the gas-phase ligand exchange ScBr3 + SiH3N(CH3)2 → Sc(N(CH3)2)Br2 + SiH3Br by collision-limit rate theory on ωB97M-V//ωB97X-D3(BJ) (remark: not checked against measurements; no saddle was found, and the real rate may be far lower; the pair may be trapped as a complex) -> upper bound on log₁₀(k∞/k_coll) at 100 °C -5.8, upper bound on log₁₀(k∞/k_coll) at 200 °C -4.7, upper bound on log₁₀(k∞/k_coll) at 300 °C -3.9, upper bound on log₁₀(k∞/k_coll) at 400 °C -3.4
diamond cubic silicon [#227], interstitial Y, charge +1, spin 1, about C3v symmetry, nucleus: Si with 4 Si at 2.34 to 2.36 Å, 4.55 Å from the atom with the most spin, mean of 6 alike by HSE06 (remark: the ground state is unsure; the isotropic part lacks core polarization) -> A_iso(²⁹Si) -12.8 MHz, silicon-29 dipolar hyperfine coupling constant (A∥ − A_iso)/2 -0.10 MHz